Computed values

Task: estimate the HSE06 result for the (311) spinel CdFe$_2$O$_4$ surface (terminated by a half layer of Fe, with 2 O beneath, from the bulk band edges).
Answer: IP 6.35 eV

Q: What does r2SCAN+rVV10 give for the (010) surface of MgHg3Te4 (space group Pmn21) (ending in Hg2Te2 over MgHgTe2, from the bulk band edges)?
A: The IP is 5.37 eV.

Q: What does HSE06 give for the (111) La$_3$SbSe$_6$ surface (space group Cmc2$_1$) (La-terminated, with Se beneath, from the bulk band edges)?
A: The IP is 5.18 eV.

Q: What does HSE06 give for the (210) B$_4$MgO$_7$ surface (space group Cmcm) (terminated by BO (out of B$_3$O$_6$), with BO, B$_2$O$_5$ (out of B$_3$O$_6$) and Mg beneath, from the bulk band edges)?
A: The IP is 8.03 eV.

Task: estimate the HSE06 result for the (0001) Mg$_3$Nb$_6$O$_{11}$ surface (space group P$\bar{3}$m1) (Mg-terminated, with 3 O beneath, from the bulk band edges).
Answer: IP 4.14 eV

Task: estimate the r2SCAN+U result for the (11-1) surface of CaMnSi2O6 (space group C2/c) (ending in CaO over Si, from the bulk band edges).
Answer: IP 4.70 eV

Q: What does HSE06 give for the (11$\bar{1}$) AgHfO$_5$P surface (space group C2/c) (O-terminated, with Hf beneath, from the bulk band edges)?
A: The IP is 7.60 eV.

Q: What does HSE06 give for the (110) B$_2$CsO$_6$Ta surface (space group Pmn2$_1$) (terminated by O (out of BO$_2$), with BO (out of BO$_2$) and 2 O beneath, from the bulk band edges)?
A: The IP is 6.81 eV.

Task: estimate the HSE06 result for the (110) surface of MgCd2S3 (space group Cmc21) (ending in MgCdS2 over MgCdS2, from the bulk band edges).
Answer: IP 6.89 eV

Q: What does r²SCAN give for the (11$\bar{2}$0) HMgN surface (space group P6/m) (terminated by 2 H, with HMgN beneath, from the bulk band edges)?
A: The IP is 4.91 eV.

Q: What does HSE06 give for the (20$\bar{1}$) As$_2$CuO$_8$Sr$_2$ surface (space group C2/m) (Sr-terminated, with O beneath, from the bulk band edges)?
A: The IP is 6.36 eV.

Q: What does r2SCAN+rVV10 give for the (01-12) surface of Ga7Te10 (space group R32) (ending in Ga over Ga and Te, from the bulk band edges)?
A: The IP is 5.12 eV.

Task: estimate the HSE06 result for the (112) ordered In$_{0.5}$Al$_{0.5}$P surface (space group P$\bar{4}$m2) (P-terminated, with InAl beneath, from the bulk band edges).
Answer: IP 5.81 eV

Task: estimate the r²SCAN result for the (100) AuInZr surface (space group F$\bar{4}$3m) (terminated by a half layer of Au, with ZrIn beneath, from the bulk band edges).
Answer: IP 4.64 eV

Q: What does HSE06 give for the (312) Rh$_5$Sb$_5$Ta$_4$ surface (space group I$\bar{4}$) (RhSb-terminated, with Ta$_4$Rh$_3$Sb$_4$ beneath, from the bulk band edges)?
A: The IP is 4.93 eV.

Q: What does r²SCAN give for the (10$\bar{1}$) Ba$_3$P$_6$Si$_4$ surface (space group P2$_1$/m) (terminated by a half layer of Ba, with Si beneath, from the bulk band edges)?
A: The IP is 2.72 eV.